Simulation summary

The (100) surface of PaSb2 (P4/nmm) (10.7 Å film) was studied in DFT (PBEsol), where its electronic DOS in a window of about ±0.2 eV centered on the Fermi energy equals 1.019 states/eV per atom.
CoCu (100) (C2/m) (film 16.2 angstroms in thickness) was studied in DFT (PBEsol), where its electronic DOS in a window of about ±0.2 eV centered on the Fermi energy equals 0.963 states/eV per atom, its spin polarization ratio near the Fermi energy equals -62.35 % and its maximum spin magnetic moment on a single atom equals 1.610 μB.